r2SCAN with HSE06 band edges run on MgPdPt2O6 (space group Cmmm), Pd on Pt's site (remark: further charges may be stable) finished: ZPL (h⁺ capture at q = -1) = 1.48 eV, relaxation energy for hole capture in charge state -1 = 0.23 eV, avg. phonon energy (h⁺ capture at q = -1) = 49 meV, HR factor S, lower limit (h⁺ capture, charge state -1) = 4.7, classical NMP hole-capture barrier (initial charge state -1) = 1.70 eV, luminescence band maximum for radiative capture of a hole by the defect with charge -1 = 1.25 eV
r2SCAN with HSE06 band edges run on VRuAs (space group F-43m, cubic), Si-for-As substitution finished: (0/-1) charge transition level above the VBM = 0.01 eV, (0/-1) charge transition level below the CBM = 1.16 eV
r²SCAN run on (101)-oriented Ca3Al2N4 surface (space group C2/c, monoclinic), outermost layer Al, subsurface N finished: calculated Eg(surface) = 1.94 eV
HSE06 run on Na2Mn3Cl8 (space group R-3m), (10-11) surface, ending in half a plane of Cl over Na, from the bulk band edges finished: ionization energy = 7.81 eV
HSE06 run on theta-Al2O3, Al vacancy defect (remark: the host may rearrange around v_Al(+1)) finished: net spin moment at charge +1 = 2 Bohr magnetons
r²SCAN run on Co2MnGe (space group Fm-3m, cubic), neutral Co vacancy defect, Co-rich regime finished: formation energy = 1.17 eV
r²SCAN run on AuCrS2 (space group R-3m, rhombohedral) finished: E_above_hull = 0.0 meV atom⁻¹, cohesive energy of the solid = 3.96 eV atom⁻¹, mass per unit volume = 6.74 g cm⁻³, heat of formation with spin-orbit effects included = -0.747 eV atom⁻¹
r²SCAN run on Ni1.5Ag1.5Pt (space group Pm-3m, cubic), random alloy finished: enthalpy of mixing = 154.6 meV atom⁻¹, regular-solution coefficient of the mixing energy = 0.825 eV per shared site, net spin moment ms = 0.38 Bohr magnetons per atom, mass per unit volume = 12.79 g cm⁻³, excess volume relative to Vegard's law = 2.2 %